Computed values

crystal & system & functional & remark & result \\
\hline
dried a-SiO2 with strained, exposed Si sites and 1.4 free OH/nm² & reaction SiH3Cl → SiH3* + Cl*, lateral cell area 1.45 nm², under 10 Pa of gas & transition-state theory on ωB97M-V//r2SCAN+rVV10 & r2SCAN+rVV10 missed its lab check on sticking probabilities; one patch of a glass that a learned potential made; the slab has a lower form & log10 of the net turnover frequency in s⁻¹ at 150 °C, neglecting competing reactions -2.3; log10 of the net turnover frequency in s⁻¹ at 250 °C, neglecting competing reactions -1.8; log10 of the net turnover frequency in s⁻¹ at 350 °C, neglecting competing reactions -1.4; log10 of the net turnover frequency in s⁻¹ at 450 °C, neglecting competing reactions -1.1 \\
amorphous MoO3 surface bearing 4.1 OH groups per square nanometer, a model of the native oxide on Mo metal & reaction Ru(tmm)(CO)3 → Ru(tmm)(CO)2* + CO (Ru(tmm)(CO)3 = tricarbonyl(trimethylenemethane)ruthenium) at a full inhibitor layer of acetic acid (bound by AcOH + OH* → C2H3O2* + H2O; 4.1 per nm²), less one molecule per cell,, lateral cell area 1.46 nm², under 10 Pa of gas & transition-state theory on HSE06-D3(BJ)//r2SCAN+rVV10 & not checked against measurements; a structure isn't fully relaxed; from a constrained structure, not a true saddle; one patch of a glass that a learned potential made; the reference layer relaxed to a lower form; the separated products may be too high; with estimated vibrations & log10 of the net turnover frequency in s⁻¹ at 150 °C, neglecting competing reactions -15.3; log10 of the net turnover frequency in s⁻¹ at 250 °C, neglecting competing reactions -12.5; log10 of the net turnover frequency in s⁻¹ at 350 °C, neglecting competing reactions -10.5 \\
pristine (100) surface of TiN & reaction Ru(tmm)(CO)3 → C7H5O3Ru* + H* (by C-H scission, with the H going to the surface's N; Ru(tmm)(CO)3 = tricarbonyl(trimethylenemethane)ruthenium), lateral cell area 1.16 nm², under 10 Pa of gas & transition-state theory on optB88-vdW//r2SCAN+rVV10 & r2SCAN+rVV10 missed its lab check on sticking probabilities; the product can fall back, so it assumes a further step that takes 1 s; with estimated vibrations & log10 of the net turnover frequency in s⁻¹ at 150 °C, neglecting competing reactions -18.9; log10 of the net turnover frequency in s⁻¹ at 250 °C, neglecting competing reactions -18.2; log10 of the net turnover frequency in s⁻¹ at 350 °C, neglecting competing reactions -17.8; log10 of the net turnover frequency in s⁻¹ at 450 °C, neglecting competing reactions -17.4 \\
NH2/NH-terminated amorphous Si3N4 (4.3 NH2/nm², 4.3 NH/nm²) & reaction [C3H4F3S]* + MoO2Cl2 → Cl* + [C3H4F3S]MoO2Cl at a full inhibitor layer of CF3C2H4SH (bound by CF3C2H4SH + NH2* → C3H4SF3* + NH3; 3.4 per nm²), less one molecule per cell,, lateral cell area 1.16 nm², under 10 Pa of gas & transition-state theory on HSE06-D3(BJ)//r2SCAN+rVV10 & not checked against measurements; a higher saddle may lie on the way; a lower path may exist; an unconfirmed saddle; its edge-sharing tetrahedra may be unusually reactive; one patch of a glass that a learned potential made; the by-product is still bonded; the reference layer relaxed to a lower form; the slab has a lower form; with estimated vibrations & log10 of the net turnover frequency in s⁻¹ at 250 °C, neglecting competing reactions -6.3; log10 of the net turnover frequency in s⁻¹ at 400 °C, neglecting competing reactions -5.1; log10 of the net turnover frequency in s⁻¹ at 550 °C, neglecting competing reactions -4.4 \\
clean (0001) surface of ruthenium & reaction HfCp(NMe2)3 → Hf(C5H5)(NMe2)2* + NMe2* (HfCp(NMe2)3 = (cyclopentadienyl)tris(dimethylamido)hafnium) at a full inhibitor layer of methanethiol (bound by MeSH → CH3S* + ½ H2; 6.3 per nm²), less one molecule per cell,, lateral cell area 1.57 nm², under 10 Pa of gas & transition-state theory on rev-vdW-DF2//r2SCAN+rVV10 & not checked against measurements; the inhibitors move aside, over an unknown barrier; the product can fall back, so it assumes a further step that takes 1 s; with estimated vibrations & log10 of the net turnover frequency in s⁻¹ at 150 °C, neglecting competing reactions -38.4; log10 of the net turnover frequency in s⁻¹ at 250 °C, neglecting competing reactions -35.0; log10 of the net turnover frequency in s⁻¹ at 350 °C, neglecting competing reactions -32.6 \\
bare Cu(111) & reaction HfCp(NMe2)3 → C11H22HfN3* + H* (by C-H scission; HfCp(NMe2)3 = (cyclopentadienyl)tris(dimethylamido)hafnium) at a full inhibitor layer of pyridine (bound by pyridine → C5H4N* + ½ H2; 4.7 per nm²), less one molecule per cell,, 1.48 nm² cell, gas at 10 Pa & transition-state theory on rev-vdW-DF2//r2SCAN+rVV10 & not checked against measurements; a product has no bond to the surface, and might desorb; assumes that the H is carried off; with estimated vibrations & log10 of the net turnover frequency in s⁻¹ at 150 °C, neglecting competing reactions -12.1; log10 of the net turnover frequency in s⁻¹ at 250 °C, neglecting competing reactions -10.3; log10 of the net turnover frequency in s⁻¹ at 350 °C, neglecting competing reactions -9.0 \\
amorphous Al2O3 with 7.2 OH/nm² & reaction O-H* + Mo(NMe2)4 → O-Mo(NMe2)3* + HNMe2 (Mo(NMe2)4 = tetrakis(dimethylamido)molybdenum) at a full inhibitor layer of bis(dimethylamino)dimethylsilane (bound by SiMe2(NMe2)2 + H* → SiC4H12N* + C2H7N; 1.8 per nm²), lateral cell area 1.11 nm², under 10 Pa of gas & transition-state theory on HSE06-D3(BJ)//r2SCAN+rVV10 & not checked against measurements; from a constrained structure, not a true saddle; its electronic state is in doubt; one patch of a glass that a learned potential made; the slab has a lower form; with estimated vibrations & log10 of the net turnover frequency in s⁻¹ at 150 °C, neglecting competing reactions -9.6; log10 of the net turnover frequency in s⁻¹ at 250 °C, neglecting competing reactions -8.8; log10 of the net turnover frequency in s⁻¹ at 350 °C, neglecting competing reactions -8.2 \\
bare Mo(110) & reaction MoOCl4 → MoOCl3* + Cl* at a full inhibitor layer of bis(dimethylamino)dimethylsilane (bound by SiMe2(NMe2)2 → SiC6H17N2* + ½ H2; 2.0 per nm²), 1.54 nm² cell, gas at 10 Pa & transition-state theory on rev-vdW-DF2//r2SCAN+rVV10 & not checked against measurements; a product has no bond to the surface, and might desorb; an upper limit; the adsorbed precursor is ionized, so this holds only at about one per cell; the inhibitors move aside, over an unknown barrier; with estimated vibrations & log10 of the net turnover frequency in s⁻¹ at 250 °C, neglecting competing reactions 4.2; log10 of the net turnover frequency in s⁻¹ at 400 °C, neglecting competing reactions 4.1; log10 of the net turnover frequency in s⁻¹ at 550 °C, neglecting competing reactions 3.0 \\
bare W(110) & reaction AcOH → OAc* + H* (by O-H scission; AcOH = acetic acid), 1.13 nm² cell, gas at 10 Pa & transition-state theory on optB88-vdW//r2SCAN+rVV10 & r2SCAN+rVV10 missed its lab check on sticking probabilities; the adsorbed molecule has a nearly broken bond; with estimated vibrations & log10 of the net turnover frequency in s⁻¹ at 150 °C, neglecting competing reactions 4.5; log10 of the net turnover frequency in s⁻¹ at 250 °C, neglecting competing reactions 4.5; log10 of the net turnover frequency in s⁻¹ at 350 °C, neglecting competing reactions 4.4; log10 of the net turnover frequency in s⁻¹ at 450 °C, neglecting competing reactions 4.4 \\
amorphous HfO2 with 6.7 OH/nm² & reaction HfCl4 → HfCl3* + Cl* at a full inhibitor layer of bis(dimethylamino)dimethylsilane (bound by SiMe2(NMe2)2 + H* → SiC4H12N* + C2H7N; 1.7 per nm²), less one molecule per cell,, lateral cell area 1.19 nm², under 10 Pa of gas & transition-state theory on HSE06-D3(BJ)//r2SCAN+rVV10 & not checked against measurements; one patch of a glass that a learned potential made; the product can fall back, so it assumes a further step that takes 1 s; with estimated vibrations & log10 of the net turnover frequency in s⁻¹ at 150 °C, neglecting competing reactions -0.8; log10 of the net turnover frequency in s⁻¹ at 250 °C, neglecting competing reactions -0.5; log10 of the net turnover frequency in s⁻¹ at 350 °C, neglecting competing reactions -0.2 \\
hydroxylated m-ZrO2(-111) with 4.5 × 10¹⁴ bridging OH/cm² & reaction [C2H5O]* + HfCl4 → Cl* + [C2H5O]HfCl3* at a full inhibitor layer of ethanol (bound by EtOH + OH* → C2H5O* + H2O; 4.5 per nm²), lateral cell area 1.33 nm², under 10 Pa of gas & transition-state theory on r2SCAN+rVV10 & not checked against measurements; from a constrained structure, not a true saddle; in the adsorbed product the ligand only bridges to the surface; other bonds change too; the separated products may be too high; with estimated vibrations & log10 of the net turnover frequency in s⁻¹ at 150 °C, neglecting competing reactions 4.1; log10 of the net turnover frequency in s⁻¹ at 250 °C, neglecting competing reactions 3.8; log10 of the net turnover frequency in s⁻¹ at 350 °C, neglecting competing reactions 3.3 \\
wurtzite CoO(0001) with 5.7 bridging OH per nm² (a model of cobalt's native oxide) & reaction [C4H9S]* + Hf(NMe2)4 → NMe2* + [C4H9S]Hf(NMe2)3 (Hf(NMe2)4 = tetrakis(dimethylamido)hafnium) at a full inhibitor layer of butanethiol (bound by BuSH + OH* → C4H9S* + H2O; 5.7 per nm²), less one molecule per cell,, 1.40 nm² cell, gas at 10 Pa & transition-state theory on r2SCAN+rVV10 & not checked against measurements; from a constrained structure, not a true saddle; the final products' energy is unknown; with estimated vibrations & log10 of the net turnover frequency in s⁻¹ at 150 °C, neglecting competing reactions -54.9; log10 of the net turnover frequency in s⁻¹ at 250 °C, neglecting competing reactions -45.5; log10 of the net turnover frequency in s⁻¹ at 350 °C, neglecting competing reactions -39.0 \\